Simulation summary

When a substitutional Ca impurity at the Sn site in tetragonal rutile SnO2 (M_tot = 2 μ_B at q = +2, M_tot = 3 μ_B at q = +1, metastable state at q = +2) is calculated with HISS (remark: may be a broken-symmetry spin state; the spin is unsure; the carrier's state changes on the way, so the curve is extrapolated; such barriers missed their lab check, and real ones can be far lower), the Marcus barrier for electron capture in charge state +2 is 0.79 eV.
We ran DFT-r2SCAN on vacancy-mediated migration of Y in hexagonal TaN (tantalum nitride) [P-62m] (Ta-site substitutional–vacancy pair, vacancy also on the Ta site) and found that its net atomic charge of Y from Bader analysis, lowest-energy state is 1.76 e, its magnetic moment of the yttrium atom in the minimum-energy configuration is 0 μB, its relaxation volume Ω_rel of the lowest-energy state is 3.3 Å³, its nearest yttrium-nitrogen separation in the lowest-energy state is 2.27 Å and its nearest yttrium-tantalum separation in the lowest-energy state is 2.93 Å.
When PbTiO3 in its perovskite form ((111) film at -2% biaxial strain, space group P1, pseudocubic axes a ≤ b ≤ c, single domain at 0 K and fixed strain) is calculated with DFT-PBEsol (remark: the same calculation in r2SCAN+rVV10 missed its lab check; functionals give different space groups; the cell is polar, so this may be a frozen ferroelectric's response), the lowest eigenvalue of ε(0) is 37.2, the middle eigenvalue of ε_static is 224 and the static dielectric constant κ along the highest-permittivity principal axis is 293.
When gaseous NbF4(NEtMe) (name: (ethylmethylamido)tetrafluoroniobium) is calculated with PBE0-D3(BJ)//ωB97X-D3(BJ) (remark: not checked against measurements; the ion is at best metastable), the IP_ad is 8.60 eV.
When a substitutional Cd impurity at the Cu site in tetragonal intermetallic CuAl2 [I4/mcm] is calculated with optB86b-vdW on r2SCAN geometries (remark: not checked against measurements), the defect formation energy of dissolved Cd, chemical potentials fixed by bulk Cd and bulk Cu is 1.55 eV.
We ran ωB97M-V/SMD//B3LYP-D4 on neutral Si–N hydrolysis of SiF3-NHSiH3 (Si3N4 cluster model) in water (in neat water with 2 additional explicit waters, associative route) (remark: this method missed its lab check; no saddle was found, so a constrained structure stands in for it) and found that its free-energy difference at 25 °C (fifth transition state, with Si–N cleavage, minus separated reactants) is -6.4 kJ/mol.
When ZnTe (space group F-43m) doped with Br to 1.1×10²¹ cm⁻³ (6.25% substitution of Te) (neutral dopants in a periodic supercell, lattice constants fixed at the undoped r2SCAN+rVV10 values, without SOC) is calculated with DFT-r2SCAN (remark: not checked against measurements), the number of free electrons per dopant atom is 1.
We ran rev-vdW-DF2 on Ni(acac)2 adsorbed on Ni/Si-terminated NiSi(111) precovered with 3.9 I per nm² (1.54 nm² cell, acac: acetylacetonate) and found that its closest Ni(ads)–Si(surf) contact is 2.31 Å, its shortest Ni(adsorbate)–Ni(surface) bond length is 2.40 Å, its closest C(ads)–Si(surf) contact is 2.00 Å, its closest O(ads)–Si(surf) contact is 1.71 Å, its maximum C-C bond length within the adsorbate is 1.52 Å and its longest carbon-oxygen bond length in the adsorbate is 1.53 Å.
We ran LAK on r2SCAN geometries on a Zn atom (bonded to 4 O; 3.70 Å from the defect) at an O vacancy holding one H (charge -1; as H on metal; the missing O was bonded to 4 Zn; nearest metals Zn at 1.7 Å, Zn at 2.0 Å, Zn at 2.3 Å, Zn at 2.7 Å and Zn at 3.3 Å) in amorphous Ga-Zn-O with Ga:Zn = 1:2 (remark: such values missed their lab check; a learned potential made the glass; it may ionize in a larger cell; metals trap two of the electrons, and in HSE06 such forms are almost never as stable as charge +1; includes a lasting rearrangement of the glass) and found that its QCC C_Q for Zn-67 is 29.4 MHz.
We ran PBEsol on r2SCAN geometries on dissolved Li in RuTi [Pm-3m] (rich limits set by the pure elements or spontaneous vacancies, ignoring other compounds) (remark: the same calculation in r2SCAN missed its lab check; this route is in doubt) and found that its activation energy for Ru-vacancy-mediated diffusion at equilibrium under Ru-rich conditions, referenced to the most stable site is 8.66 eV and its activation energy for Ru-vacancy-mediated diffusion at equilibrium under Ti-rich conditions, referenced to the most stable site is 5.28 eV.
We ran LAK on r2SCAN geometries on an O atom (bonded to 4 Zn at 1.96 to 2.09 Å) in amorphous In-Zn oxide (In:Zn = 1:2) (defect-free, quenched sample 5) (remark: such values missed their lab check; a learned potential made the glass) and found that its C_Q(¹⁷O) is 2.03 MHz.
When an O atom (bonded to 3 In and 1 Zn at 2.06 to 2.23 Å) in amorphous In-Zn oxide (In:Zn = 5:1) (defect-free, quenched sample 6) is calculated with LAK on r2SCAN geometries (remark: such values missed their lab check; a learned potential made the glass), the C_Q(¹⁷O) is 2.37 MHz.